crystal & case & functional & remark & result \\
\hline
amorphous InGaZnO4 (cooled at 3 K/ps) & Ga atom (bonded to 4 O; 3.60 Å from the defect) at an O vacancy holding one H (charge -1; as H on metal; the missing O was bonded to 2 Ga and 1 Zn; nearest metals Zn at 1.4 Å, Ga at 1.4 Å, Ga at 2.0 Å, Zn at 3.4 Å and Zn at 3.7 Å) & LAK on r2SCAN geometries & such values missed their lab check; a learned potential made the glass; it may ionize in a larger cell; metals trap two of the electrons, and in HSE06 such forms are almost never as stable as charge +1 & ⁷¹Ga C_Q 30.2 MHz \\
amorphous In-Ga-O with In:Ga = 1:2 & Ga atom (bonded to 6 O at 1.88 to 2.32 Å), defect-free, melt-quenched sample 2 & HSE06 on r2SCAN geometries & such values missed their lab check; a learned potential made the glass & ⁷¹Ga C_Q 26.8 MHz \\
amorphous In-Ga-Zn-O (In:Ga:Zn = 2:1:2) & Ga atom (bonded to 4 O at 1.82 to 1.90 Å), defect-free, melt-quenched sample 3 & LAK on r2SCAN geometries & such values missed their lab check; a learned potential made the glass & ⁷¹Ga C_Q -11.7 MHz \\
amorphous In-Ga-O with In:Ga = 1:1 & Ga atom (neighbours O at 1.81, 1.84 and 1.92 Å; H at 1.60 Å; nearest metal Ga at 2.93 Å; 1.6 Å from the defect) at an O vacancy holding two H (charge 0; as two H on metals; the missing O was bonded to 1 In and 2 Ga; nearest metals Ga at 1.8 Å, In at 2.1 Å, Ga at 2.9 Å, Ga at 3.0 Å and Ga at 3.3 Å) & LAK on r2SCAN geometries & such values missed their lab check; a learned potential made the glass; includes a lasting rearrangement of the glass & ⁷¹Ga C_Q -18.0 MHz; EFG asymmetry parameter η 0.70 \\
amorphous In-Ga-Zn-O (In:Ga:Zn = 4:2:3) & Ga atom (bonded to 4 O; 2.70 Å from the defect) at interstitial H (charge +1; as a hydroxyl; nearest metals In at 2.7 Å, Ga at 2.7 Å, In at 2.8 Å, In at 2.8 Å and Ga at 3.2 Å) & r²SCAN & such values missed their lab check; a learned potential made the glass & ⁷¹Ga C_Q 9.7 MHz; EFG asymmetry parameter η 0.70 \\
amorphous In-Ga-Zn-O (In:Ga:Zn = 1:3:2) & Ga atom (bonded to 4 O; 3.96 Å from the defect) at an O vacancy (charge 0; the missing O was bonded to 2 Ga and 1 Zn; nearest metals Ga at 1.5 Å, Ga at 1.8 Å, Zn at 2.7 Å, Ga at 3.4 Å and Zn at 3.5 Å) & LAK on r2SCAN geometries & such values missed their lab check; a learned potential made the glass & ⁷¹Ga C_Q -24.0 MHz \\
Ga₂O₃ in the amorphous phase & Ga atom (bonded to 4 O; 3.28 Å from the defect) at interstitial H (charge +1; as a hydroxyl; nearest metals Ga at 2.4 Å, Ga at 2.5 Å, Ga at 2.8 Å, Ga at 3.3 Å and Ga at 3.3 Å) & HSE06 on r2SCAN geometries & such values missed their lab check; a learned potential made the glass; includes a lasting rearrangement of the glass; the sign means little, as η is near 1 & ⁷¹Ga C_Q 29.1 MHz \\
amorphous Ga-Zn-O with Ga:Zn = 1:5 & Ga atom (with a share of the trapped electrons; neighbours O at 1.83, 1.89 and 1.90 Å; nearest metal Zn at 2.60 Å; 1.55 Å from the defect) at an O vacancy (charge 0; the missing O was bonded to 1 Ga and 2 Zn; nearest metals Ga at 1.6 Å, Zn at 1.6 Å, Zn at 1.7 Å, Zn at 3.2 Å and Ga at 3.3 Å) & r²SCAN & such values missed their lab check; a learned potential made the glass & ⁷¹Ga C_Q -15.4 MHz; EFG asymmetry parameter η 0.06 \\
amorphous In-Ga-Zn-O (In:Ga:Zn = 3:1:2) & Ga atom (bonded to 4 O; 3.08 Å from the defect) at interstitial H (charge +1; as a hydroxyl; nearest metals Zn at 2.5 Å, Ga at 2.5 Å, In at 2.6 Å, In at 2.8 Å and In at 2.9 Å) & HSE06 on r2SCAN geometries & such values missed their lab check; a learned potential made the glass & ⁷¹Ga C_Q 12.3 MHz \\
amorphous Ga-Zn-O with Ga:Zn = 2:1 & Ga atom (bonded to 4 O; 3.74 Å from the defect) at an O vacancy holding one H (charge -1; as H on metal; the missing O was bonded to 3 Ga; nearest metals Ga at 1.4 Å, Ga at 1.6 Å, Ga at 2.2 Å, Ga at 3.4 Å and Zn at 3.4 Å) & r²SCAN & such values missed their lab check; a learned potential made the glass; metals trap two of the electrons, and in HSE06 such forms are almost never as stable as charge +1 & ⁷¹Ga C_Q 9.9 MHz; EFG asymmetry parameter η 0.29 \\
amorphous Ga-Zn-O with Ga:Zn = 5:1 & Ga atom (bonded to 5 O; 3.30 Å from the defect) at an O vacancy holding two H (charge 0; as two H on metals; the missing O was bonded to 2 Ga and 2 Zn; nearest metals Zn at 1.8 Å, Ga at 2.0 Å, Ga at 2.1 Å, Zn at 2.3 Å and Ga at 3.3 Å) & LAK on r2SCAN geometries & such values missed their lab check; a learned potential made the glass & ⁷¹Ga C_Q 14.1 MHz \\
amorphous In-Ga-Zn-O (In:Ga:Zn = 2:2:1) & Ga atom (bonded to 5 O; 3.43 Å from the defect) at interstitial H (charge -1; as H on metal; nearest metals Zn at 1.6 Å, In at 2.3 Å, In at 2.6 Å, Ga at 3.4 Å and In at 3.6 Å) & HSE06 on r2SCAN geometries & such values missed their lab check; a learned potential made the glass; usually not the lowest form at this charge & ⁷¹Ga C_Q 20.7 MHz \\
amorphous In-Ga-Zn oxide (In:Ga:Zn = 2:1:1) & Ga atom (neighbours O at 1.83, 1.87, 1.88 and 1.92 Å; nearest metal Ga at 2.73 Å; 2.25 Å from the defect) at an O vacancy (charge +2; the missing O was bonded to 2 Ga and 1 Zn; nearest metals Zn at 2.0 Å, Ga at 2.2 Å, Ga at 2.3 Å, Ga at 2.5 Å and Ga at 3.3 Å) & HSE06 on r2SCAN geometries & such values missed their lab check; a learned potential made the glass & ⁷¹Ga C_Q 40.7 MHz; EFG asymmetry parameter η 0.28 \\
amorphous In-Ga-O with In:Ga = 2:1 & Ga atom (bonded to 4 O; 2.64 Å from the defect) at an O vacancy holding two H (charge 0; as two H on metals; the missing O was bonded to 3 In and 1 Ga; nearest metals Ga at 1.9 Å, In at 2.2 Å, In at 2.3 Å, In at 2.5 Å and In at 3.4 Å) & LAK on r2SCAN geometries & such values missed their lab check; a learned potential made the glass; the sign means little, as η is near 1 & ⁷¹Ga C_Q 17.6 MHz \\
amorphous In-Ga-Zn-O (In:Ga:Zn = 1:1:2) & Ga atom (bonded to 5 O at 1.84 to 2.19 Å), defect-free, melt-quenched sample 3 & r2SCAN with semicore states & such values missed their lab check; a learned potential made the glass & ⁷¹Ga C_Q -22.0 MHz \\
amorphous In-Ga-Zn-O (In:Ga:Zn = 1:2:1) & Ga atom (bonded to 4 O; 3.42 Å from the defect) at interstitial H (charge +1; as a hydroxyl; nearest metals In at 2.7 Å, Ga at 2.9 Å, In at 2.9 Å, Ga at 3.2 Å and Ga at 3.3 Å) & r²SCAN & such values missed their lab check; a learned potential made the glass; includes a lasting rearrangement of the glass & ⁷¹Ga C_Q 9.6 MHz; EFG asymmetry parameter η 0.19 \\
amorphous In-Ga-Zn oxide (In:Ga:Zn = 4:1:1) & Ga atom (bonded to 4 O; 1.64 Å from the defect) at an O vacancy (charge +2; the missing O was bonded to 3 In and 1 Ga; nearest metals Ga at 1.6 Å, In at 2.1 Å, In at 2.5 Å, In at 2.8 Å and In at 3.3 Å) & LAK on r2SCAN geometries & such values missed their lab check; a learned potential made the glass & ⁷¹Ga C_Q 27.9 MHz \\